Computed values

Task: estimate the r2SCAN meta-GGA result for interstitial F at the Si-terminated CoSi$_2$(111)/N-terminated WC-type TaN(0001) coincidence interface (one solute atom per 0.86 nm², matched at 7:12 surface cells, rotated by 10.9°, TaN strained by -2.2% and -2.2%) (remark: not checked against measurements; an idealized interface, with no sites tried inside the TaN; a lower structure may exist; the clean interface may be only metastable; the fracture surfaces are metastable; the conductor would break within itself first).
Answer: free-surface segregation energy from its most stable form, which pushes one Co off its site into an interstice, in bulk CoSi2 (negative if bound) (solute on the CoSi2 fracture surface) -3.18 eV